Calculated properties

| crystal | system | functional | remark | result |
|---|---|---|---|---|
| amorphous In-Ga oxide (In:Ga = 1:5) | O atom (bonded to 1 In and 2 Ga; 2.84 Å from the defect) at an O vacancy holding two H (charge 0; as two H on metals; the missing O was bonded to 3 Ga; nearest metals Ga at 1.9 Å, Ga at 2.0 Å, Ga at 2.1 Å, Ga at 3.7 Å and Ga at 3.9 Å) | HSE06 on r2SCAN geometries | such values missed their lab check; a learned potential made the glass | electric quadrupole coupling constant C_Q of the O-17 nucleus 5.58 MHz |
| non-crystalline In–Ga–Zn oxide with [In]:[Ga]:[Zn] = 2:3:1 | O atom (bonded to 1 In, 1 Ga and 1 Zn; 2.84 Å from the defect) at an O vacancy holding two H (charge +2; as one H on metal and a hydroxyl; the missing O was bonded to 1 In and 2 Ga; nearest metals Ga at 1.9 Å, In at 2.1 Å, Ga at 2.5 Å, In at 3.1 Å and Ga at 3.5 Å) | LAK on r2SCAN geometries | such values missed their lab check; a learned potential made the glass | electric quadrupole coupling constant C_Q of the O-17 nucleus 4.95 MHz |
| gallium zinc oxide (amorphous, 1 Ga per 2 Zn) | O atom (bonded to 1 Ga and 2 Zn at 1.80 to 1.91 Å), defect-free, quenched sample 5 | LAK on r2SCAN geometries | such values missed their lab check; a learned potential made the glass; the sign means little, as η is near 1 | electric quadrupole coupling constant C_Q of the O-17 nucleus 4.86 MHz |
| non-crystalline In–Ga–Zn oxide with [In]:[Ga]:[Zn] = 1:4:1 | O atom (of a hydroxyl; neighbours Ga at 1.97 Å (which has 5 O), In at 2.15 Å (6 O), Zn at 2.21 Å (5 O); H at 0.997 Å; 1.0 Å from the defect) at interstitial H (charge +1; as a hydroxyl; nearest metals Zn at 2.5 Å, Ga at 2.6 Å, In at 2.6 Å, Ga at 2.8 Å and Ga at 2.8 Å) | DFT (r2SCAN) | such values missed their lab check; a learned potential made the glass; includes a lasting rearrangement of the glass | electric quadrupole coupling constant C_Q of the O-17 nucleus -4.91 MHz; quadrupolar asymmetry parameter ηQ 0.84 |